{"formula": "the gas-phase reaction SiMeCl3 + NH3 → SiCl3(NH2) + CH4", "xc": "ωB97M(2)//PBE0-D3(BJ)", "reaction enthalpy at 298 K [kJ/mol]": -54.4}
{"formula": "reaction CH3C(CH)CC(CH)CH3* + O* → CH3C(C)CC(CH)CH3* + OH* on the Ru(10-11) surface", "xc": "harmonic transition-state theory on RPBE//rev-vdW-DF2", "remark": "close to its periodic image, so may depend on the cell's size", "log10 of the forward rate constant in s⁻¹ (200 °C, per site at unit coverages)": -0.2, "log10 of the forward rate constant in s⁻¹ (300 °C, per site at unit coverages)": 2.2, "log10 of the forward rate constant in s⁻¹ (400 °C, per site at unit coverages)": 3.9, "log10 of the backward rate constant in s⁻¹ (300 °C, per site at unit coverages)": 4.7}
{"formula": "inward migration of fluorine at the aluminum-terminated θ-CuAl2(001) surface", "case": "F coverage 5.5 nm⁻² (4 per cell), least strongly bound atom, lowest-energy adsorption site → lowest-energy subsurface site (depth ≤ 2.15 Å), others stay on the surface", "xc": "rev-vdW-DF2", "remark": "not checked against measurements; the saddle leads to a state with another adatom moved", "rate prefactor (300 °C) [s⁻¹]": 2.6e+12}
{"formula": "HCOO* on Mo(111)", "case": "1.2 nm² surface supercell", "xc": "r2SCAN+rVV10//rev-vdW-DF2", "remark": "the surface itself rearranges; a forced packing, past saturation", "mean formation energy per adsorbate (12.5 per nm², against H2O(g), CH4(g) and H2(g)) [eV]": 1.24}
{"formula": "the gas-phase dissociative ionization e⁻ + NbOCl2 → NbOCl⁺ + Cl + 2 e⁻", "xc": "ωB97M-V//ωB97X-D3(BJ)", "remark": "not checked against measurements", "thermochemical threshold energy at 0 K [eV]": 12.71}
{"formula": "monoclinic ZnGaInO4", "sg": "P2/m", "case": "(F_i–H_i) defect complex, Ga and Zn ordered in rows, charge 0, C1 symmetry, local vibrational mode: the 6th highest of 6", "xc": "r²SCAN", "remark": "its lab check passed, but had no case like this", "harmonic wavenumber [cm-1]": 756, "harmonic wavenumber (D in place of the defect's H) [cm-1]": 710, "harmonic wavenumber (¹⁸O in place of ¹⁶O at an O 0.97 Å from the defect's H) [cm-1]": 726}
{"formula": "free-standing (101) slab of polar orthorhombic (Pca21) HfO2 with 8 cation layers", "case": "biaxially strained by +1.5%, positive and negative faces capped with OH⁻ and H⁺ respectively, 1 of each per 37 Å² cell, polar axis [001]", "xc": "r2SCAN+rVV10", "remark": "not checked against measurements", "change from the bulk in the spacing between cation layers 1 and 2 (counted from the polarization's positive face) [%]": -23.6, "change from the bulk in the spacing between cation layers 2 and 3 (counted from the polarization's positive face) [%]": 9.1, "change from the bulk in the spacing between cation layers 3 and 4 (counted from the polarization's positive face) [%]": -2.4, "change from the bulk in the spacing between cation layers 4 and 5 (counted from the polarization's positive face) [%]": 1.7, "change from the bulk in the spacing between cation layers 5 and 6 (counted from the polarization's positive face) [%]": -2.1, "change from the bulk in the spacing between cation layers 6 and 7 (counted from the polarization's positive face) [%]": 6.1}
{"formula": "clean (0001)-oriented α-Al2O3 surface", "case": "surface O atom (bonded to 2 Al, and to Si of the adsorbate; 0.3 Å above the adsorbate-free surface's top heavy atom) beside intact adsorbed SiF4, coverage 0.73 × 10¹⁴ cm⁻²", "xc": "r2SCAN ΔSCF on r2SCAN+rVV10 geometries", "remark": "its lab check passed, but had no case like this; partly dissociated, with a bond stretched by over 18%; a bond of the surface opens", "core-level O 1s binding energy (from the vacuum level of the adsorbate-free surface, calibrated to one measured line) [eV]": 537.64, "core-level O 1s binding-energy shift (relative to the substrate's own line) [eV]": 2.30, "initial-state part of the O 1s shift (relative to the substrate's own line) [eV]": 1.84, "final-state (screening) part of the O 1s shift (relative to the substrate's own line) [eV]": 0.46}